First-principles data

Ru-site S at the [1-10] symmetric tilt Σ3 (112) grain boundary in CsCl-type RuAl, one solute per 0.87 nm² of boundary area / RPBE (remark: not checked against measurements) / segregation energy at the most stable site, relative to a substitutional site in bulk RuAl (negative = favorable segregation): -0.91 eV